DFT results

Ru (P63/mmc), cleavage through a sheet of Al on Ru sites in the (0001) plane, 7.9 Al per nm² or 1 per 2 primitive cells of the plane, neutral cell, cut between atomic planes 2.13 Å apart
functional: r2SCAN+rVV10 on r2SCAN geometries
remark: not checked against measurements; r2SCAN probably overstates the clean faces' magnetism
relaxed work of separation W_sep (both surfaces combined): 5.40 J/m^2

AlN (aluminum nitride) (F-43m), mode I cleavage on (110), cleaved between atomic layers 1.54 Å apart, each surface terminated by both Al and N
functional: HSE06 on r2SCAN geometries
remark: not checked against measurements
relaxed cleavage energy (sum over both faces, 1×1 cell): 4.89 J/m^2

Nb (niobium) (Im-3m), mode I cleavage on (211), stepped fracture surface, lateral cell size 2.86 Å by 9.34 Å
functional: PBEsol on rescaled r2SCAN geometries
remark: not checked against measurements; may be of another magnetic state
relaxed work of separation W_sep for the lowest-energy structure found with r2SCAN (both surfaces combined): 5.13 J/m^2

HfC (Fm-3m), cleavage on the (110) plane, cut between atomic planes 1.64 Å apart, with Hf and C outermost on both sides
functional: r2SCAN+rVV10 on r2SCAN geometries
remark: not checked against measurements
relaxed cleavage energy (sum over both faces, 1×1 cell): 8.35 J/m^2
rigid W_sep (both faces together, unrelaxed): 8.99 J/m^2
peak cohesive stress in unrelaxed cleavage, approximated by the stress at r2SCAN's peak-stress opening: 52.0 GPa

Rh (rhodium) (Fm-3m), (111) cleavage through a layer of substitutional Pb on Rh sites, Pb areal density 4.0 nm⁻², i.e. 1 per 4 in-plane primitive cells, uncharged cell, interlayer spacing 2.19 Å at the cut
functional: RPBE on rescaled r2SCAN geometries
remark: not checked against measurements; may be of another magnetic state
relaxed work of separation W_sep (both surfaces combined): 2.33 J/m^2

CuAl2 (copper dialuminide) (I4/mcm), mode I cleavage on (001), C16 type, Cu and Al terminations, interplanar spacing at the cut 1.20 Å
functional: DFT-r2SCAN
remark: not checked against measurements
relaxed cleavage energy (sum over both faces, 1×1 cell): 2.85 J/m^2
rigid W_sep (both faces together, unrelaxed): 3.19 J/m^2
maximum traction under rigid separation: 19.0 GPa
opening displacement at peak traction: 0.52 Å
rigid decohesion energy per bond crossing the cleavage plane: 0.32 eV

Cu (Fm-3m), cleavage through a sheet of Zr on Cu sites in the (100) plane, 3.92 Zr per nm² or 1 per 4 primitive cells of the plane, neutral cell, cut between atomic planes 1.79 Å apart
functional: r2SCAN+rVV10 on r2SCAN geometries
remark: not checked against measurements
relaxed work of separation W_sep (both surfaces combined): 3.67 J/m^2

CaO (calcium oxide) (Fm-3m), mode I cleavage on (211), cleaved between atomic layers 0.98 Å apart, each surface terminated by both Ca and O
functional: PBEsol on rescaled r2SCAN geometries
remark: not checked against measurements
relaxed cleavage energy (sum over both faces, 1×1 cell): 3.82 J/m^2
rigid W_sep (both faces together, unrelaxed): 6.03 J/m^2
peak cohesive stress in unrelaxed cleavage, approximated by the stress at r2SCAN's peak-stress opening: 29.4 GPa

CdS (F-43m), cleavage on the (111) plane, with a stepped cut in a cell of 8.31 × 8.31 Å at 60°
functional: DFT-r2SCAN
remark: not checked against measurements; may depend on the slab's thickness
relaxed work of separation W_sep for the lowest-energy structure found with r2SCAN (both surfaces combined): 1.213 J/m^2

WSi2 (tungsten disilicide) (I4/mmm), mode I cleavage on (111), C11b-type, Si/Si cleavage, interplanar distance 0.37 Å at the cut
functional: RPBE on rescaled r2SCAN geometries
remark: not checked against measurements
relaxed cleavage energy (sum over both faces, 1×1 cell): 4.42 J/m^2
rigid W_sep (both faces together, unrelaxed): 4.97 J/m^2
peak cohesive stress in unrelaxed cleavage, approximated by the stress at r2SCAN's peak-stress opening: 37.5 GPa

NiSi (Pnma), cleavage on the (100) plane, MnP-type structure, axes b < a < c, cut between atomic planes 0.73 Å apart, with Si outermost on both sides
functional: r2SCAN+rVV10 on r2SCAN geometries
remark: not checked against measurements; may depend on the slab's thickness
relaxed cleavage energy (sum over both faces, 1×1 cell): 5.26 J/m^2

NiGa (Pm-3m), mode I cleavage on (100), stepped fracture surface, lateral cell size 4.07 Å by 4.07 Å
functional: PBEsol on rescaled r2SCAN geometries
remark: not checked against measurements; may be of another magnetic state
relaxed work of separation W_sep for the lowest-energy structure found with r2SCAN (both surfaces combined): 3.78 J/m^2

Cu3Au (Pm-3m), mode I cleavage on (111), Cu₃Au-type, interplanar spacing 2.16 Å at the cut, Cu and Au exposed on both fracture surfaces
functional: PBEsol on rescaled r2SCAN geometries
remark: not checked against measurements
relaxed cleavage energy (sum over both faces, 1×1 cell): 2.83 J/m^2
rigid W_sep (both faces together, unrelaxed): 2.87 J/m^2
peak cohesive stress in unrelaxed cleavage, approximated by the stress at r2SCAN's peak-stress opening: 21.3 GPa

SiC (P63mc), cleavage on the (0001) plane, 6H polytype, cut between atomic planes 1.89 Å apart, with Si outermost on one side and C on the other
functional: PBEsol on rescaled r2SCAN geometries
remark: not checked against measurements; may depend on the slab's thickness
relaxed cleavage energy (sum over both faces, 1×1 cell): 7.38 J/m^2
rigid W_sep (both faces together, unrelaxed): 7.88 J/m^2

Mo (molybdenum) (Im-3m), (100) cleavage through a layer of substitutional Pt on Mo sites, Pt areal density 2.52 nm⁻², i.e. 1 per 4 in-plane primitive cells, uncharged cell, interlayer spacing 1.58 Å at the cut
functional: r2SCAN+rVV10 on r2SCAN geometries
remark: not checked against measurements; r2SCAN probably overstates the clean faces' magnetism
relaxed work of separation W_sep (both surfaces combined): 6.59 J/m^2

ZnO (zinc oxide) (P63mc), mode I cleavage on (0001), wurtzite, asymmetric cut between planes 1.98 Å apart, Zn outermost on one half, O on the other
functional: DFT-r2SCAN
remark: not checked against measurements; may depend on the slab's thickness
relaxed cleavage energy (sum over both faces, 1×1 cell): 3.96 J/m^2
rigid W_sep (both faces together, unrelaxed): 4.47 J/m^2
rigid decohesion energy per bond crossing the cleavage plane: 2.54 eV